Calculated properties

CsKTl2O2 (Cm) / HSE06 hybrid DFT / Tl-site bond length averaged over the 3 nearest neighbours: 2.409 angstrom